Calculated properties

H in an interstitial position in amorphous In-Ga-Sn-Zn oxide (In:Ga:Sn:Zn = 2:1:1:2), sample mean / HISS + transition-state theory with r2SCAN prefactors (remark: a learned potential made the glass; the activation energy is too high, to judge by measurements on In-Ga-Zn oxides) / log10 of the defect diffusion coefficient in cm²/s for charge state +1 at 100 °C: -20.1 / log10 of the defect diffusion coefficient in cm²/s for charge state +1 at 200 °C: -16.1 / log10 of the defect diffusion coefficient in cm²/s for charge state +1 at 300 °C: -13.5 / log10 of the defect diffusion coefficient in cm²/s for charge state +1 at 400 °C: -11.6
H_i defect in amorphous Ga-Zn oxide, cation ratio Ga:Zn = 1:2, structure 3, 156 atoms per cell / HSE06 + transition-state theory with r2SCAN prefactors (remark: a learned potential made the glass; the activation energy is too high, to judge by measurements) / log10 of the defect diffusion coefficient in cm²/s for charge state +1 at 100 °C: -18.3
interstitial H in amorphous In-Ga oxide (In:Ga = 2:1), mean over samples / HSE06 + transition-state theory with r2SCAN prefactors (remark: a learned potential made the glass; the activation energy is too high, to judge by measurements) / log10 of the defect diffusion coefficient in cm²/s for charge state +1 at 100 °C: -18.5
interstitial H in amorphous In-Ga oxide (In:Ga = 1:1), 180-atom sample no. 4 / HSE06 + transition-state theory with r2SCAN prefactors (remark: a learned potential made the glass; the activation energy is too high, to judge by measurements) / log D (base 10, D in cm²/s) at 100 °C with EF pinned at the CBM and trapping in the -1 charge state: -18.0 / log D (base 10, D in cm²/s) at 200 °C with EF pinned at the CBM and trapping in the -1 charge state: -14.4
hydrogen interstitial (H_i) in a-In-Ga-Zn-O with In:Ga:Zn = 1:2:1, structure 5, 171 atoms per cell / HISS + transition-state theory with r2SCAN prefactors (remark: a learned potential made the glass; the activation energy is too high, to judge by measurements; the highest saddle's energy is only estimated) / log D (base 10, D in cm²/s) at 100 °C with EF pinned at the CBM and trapping in the -1 charge state: -24.3